{"compound": "adsorbate-free Cu(111) surface", "system": "ordered monolayer of the phosphonic acid C8H19O3P (R-PO(OH)2 → RPO3H* + ½ H2, R = octyl), 3.64 molecules/nm², 1 per cell", "method": "r2SCAN+rVV10 on rev-vdW-DF2 geometries", "remark": "not checked against measurements", "reaction energy per molecule (from the uncoated surface and the gas, negative if favourable) [eV]": -2.23, "work function of the uncoated surface [eV]": 4.95}